Computed values

When a surface Hf atom (bonded to 4 O, and to O of the adsorbate; 0.8 Å below the adsorbate-free surface's top heavy atom) beside intact adsorbed CO on bare monoclinic HfO2(001) (coverage 0.95 per nm²) is calculated with r²SCAN+rVV10 (remark: the surface is metastable, as it has a lower form; a bond of the surface opens), the min. Hf-O bond distance is 1.91 Å, the maximum bond distance r<sub>max</sub>(Hf–O) is 2.18 Å and the Hf–O bond length to the adsorbate is 2.10 Å.